* Sr₂Cu, slab cut parallel to the (110) plane, film thickness ~8 Å: r2SCAN density of states within about 0.2 eV of the Fermi level 0.987 states/eV per atom
* Hf2AgZn2 (space group P4/mbm): MS1 density of states within about 0.2 eV of the Fermi level 0.602 states/eV per atom
* BaBi₃(311) surface (space group Pm3̄m, no. 221), 9.1 Å thick: vdW-DF3-opt2 (remark: doubtful) density of states within about 0.2 eV of the Fermi level 0.444 states/eV per atom
* Sr₂Ir₂Si (space group C2/c, no. 15): LDA density of states within about 0.2 eV of the Fermi level 0.361 states/eV per atom
* BaIrGa₂(101̄0) surface (space group P6₃/mmc, no. 194), 7.4 Å thick: HSE06 density of states within about 0.2 eV of the Fermi level 0.658 states/eV per atom
* UMn₄P₂(001) surface (space group P4₂/mnm, no. 136), 5.4 Å thick: LDA (remark: doubtful) density of states within about 0.2 eV of the Fermi level 1.920 states/eV per atom, spin polarisation near the Fermi level 26.86 %, largest spin moment on one atom 1.696 μB
* Ta₃Mo(100) surface (space group I4/mmm, no. 139), 11.5 Å thick: HSE06 density of states within about 0.2 eV of the Fermi level 0.866 states/eV per atom
* ScNi2P2 (space group I4/mmm), (100) surface, 5.6 Å film: r2SCAN+rVV10 density of states within about 0.2 eV of the Fermi level 0.634 states/eV per atom